{"compound": "tetragonal Zr₂MnRu", "space_group": "P4/mmm, tetragonal", "method": "r2SCAN", "ω_p [eV]": 3.43, "√⟨v_F²⟩ [×10⁵ m/s]": 3.25, "ρ_0 × λ [×10⁻¹⁶ Ω m²]": 14.9, "minimum plasma frequency [eV]": 3.28, "Drude plasma energy (maximum over directions) [eV]": 3.70, "ρλ along the most favorable axis [×10⁻¹⁶ Ω m²]": 13.9}
{"compound": "tetragonal HfNi₉Al₂", "space_group": "P4/mmm, tetragonal", "method": "r2SCAN", "ω_p [eV]": 2.82, "√⟨v_F²⟩ [×10⁵ m/s]": 2.37, "ρ_0 × λ [×10⁻¹⁶ Ω m²]": 19.0, "minimum plasma frequency [eV]": 2.49, "Drude plasma energy (maximum over directions) [eV]": 2.97, "ρλ along the most favorable axis [×10⁻¹⁶ Ω m²]": 16.5}
{"compound": "Ba2Pd6SiSb", "space_group": "R-3m", "method": "r2SCAN", "ω_p [eV]": 2.98, "√⟨v_F²⟩ [×10⁵ m/s]": 4.36, "ρ_0 × λ [×10⁻¹⁶ Ω m²]": 26.4, "minimum plasma frequency [eV]": 2.44, "Drude plasma energy (maximum over directions) [eV]": 3.21, "ρλ along the most favorable axis [×10⁻¹⁶ Ω m²]": 23.8}
{"compound": "NpFe2Ge2", "space_group": "C2/m", "method": "r2SCAN", "ω_p [eV]": 2.21, "√⟨v_F²⟩ [×10⁵ m/s]": 2.46, "ρ_0 × λ [×10⁻¹⁶ Ω m²]": 27.2, "minimum plasma frequency [eV]": 1.90, "Drude plasma energy (maximum over directions) [eV]": 2.72, "ρλ along the most favorable axis [×10⁻¹⁶ Ω m²]": 18.4}
{"compound": "orthorhombic Fe₈Sn₂B₃", "space_group": "Pmmn, orthorhombic", "method": "r2SCAN", "ω_p [eV]": 2.48, "√⟨v_F²⟩ [×10⁵ m/s]": 2.35, "ρ_0 × λ [×10⁻¹⁶ Ω m²]": 22.9, "minimum plasma frequency [eV]": 2.24, "Drude plasma energy (maximum over directions) [eV]": 2.61, "ρλ along the most favorable axis [×10⁻¹⁶ Ω m²]": 18.7}
{"compound": "tetragonal HfNiBC", "space_group": "P4/nmm, tetragonal", "method": "r2SCAN", "ω_p [eV]": 4.77, "√⟨v_F²⟩ [×10⁵ m/s]": 4.17, "ρ_0 × λ [×10⁻¹⁶ Ω m²]": 10.1, "minimum plasma frequency [eV]": 4.10, "Drude plasma energy (maximum over directions) [eV]": 5.87, "ρλ along the most favorable axis [×10⁻¹⁶ Ω m²]": 7.18}
{"compound": "trigonal Ca₂LaSb₂", "space_group": "P3̄m1, trigonal", "method": "r2SCAN+rVV10", "ω_p [eV]": 2.35, "√⟨v_F²⟩ [×10⁵ m/s]": 3.22, "ρ_0 × λ [×10⁻¹⁶ Ω m²]": 30.2, "minimum plasma frequency [eV]": 1.32, "Drude plasma energy (maximum over directions) [eV]": 2.72, "ρλ along the most favorable axis [×10⁻¹⁶ Ω m²]": 23.0}
{"compound": "tetragonal Y₅Rh₂Te", "space_group": "I4/mcm, tetragonal", "method": "r2SCAN", "ω_p [eV]": 1.94, "√⟨v_F²⟩ [×10⁵ m/s]": 1.98, "ρ_0 × λ [×10⁻¹⁶ Ω m²]": 29.1, "minimum plasma frequency [eV]": 1.80, "Drude plasma energy (maximum over directions) [eV]": 2.21, "ρλ along the most favorable axis [×10⁻¹⁶ Ω m²]": 23.4}
{"compound": "B2 thorium monoarsenide", "method": "r2SCAN", "ω_p [eV]": 4.24, "√⟨v_F²⟩ [×10⁵ m/s]": 5.74, "ρ_0 × λ [×10⁻¹⁶ Ω m²]": 16.2, "degree of transport spin polarisation [%]": 19}
{"compound": "tetragonal ScFe₃Rh₄", "space_group": "P4/mmm, tetragonal", "method": "r2SCAN", "ω_p [eV]": 3.76, "√⟨v_F²⟩ [×10⁵ m/s]": 3.36, "ρ_0 × λ [×10⁻¹⁶ Ω m²]": 15.5, "minimum plasma frequency [eV]": 3.25, "Drude plasma energy (maximum over directions) [eV]": 3.99, "ρλ along the most favorable axis [×10⁻¹⁶ Ω m²]": 15.4}
{"compound": "orthorhombic MgPt₂Sn₂", "space_group": "Pmmn, orthorhombic", "method": "r2SCAN", "ω_p [eV]": 5.30, "√⟨v_F²⟩ [×10⁵ m/s]": 8.66, "ρ_0 × λ [×10⁻¹⁶ Ω m²]": 15.7, "minimum plasma frequency [eV]": 3.46, "Drude plasma energy (maximum over directions) [eV]": 6.18, "ρλ along the most favorable axis [×10⁻¹⁶ Ω m²]": 11.9}
{"compound": "Ni4ZnAl5", "space_group": "P4/mmm", "method": "r2SCAN", "ω_p [eV]": 5.82, "√⟨v_F²⟩ [×10⁵ m/s]": 7.30, "ρ_0 × λ [×10⁻¹⁶ Ω m²]": 11.0, "minimum plasma frequency [eV]": 5.32, "Drude plasma energy (maximum over directions) [eV]": 6.05, "ρλ along the most favorable axis [×10⁻¹⁶ Ω m²]": 10.1}